Computed values

crystal & method & remark & log10 of the rate per molecule in s⁻¹ under 100 Pa of the co-reactant (200 °C) & log10 of the rate per molecule in s⁻¹ under 100 Pa of the co-reactant (300 °C) & log10 of the rate per molecule in s⁻¹ under 100 Pa of the co-reactant (400 °C) \\
\hline
gas-phase reaction TiCl4 + H2O → TiCl3(OH) + HCl & transition-state theory on ωB97M-V//PBE0-D3(BJ) & not checked against measurements; the barrier from the reactants' complex may be much higher & -1.4 & -0.5 & 0.1 \\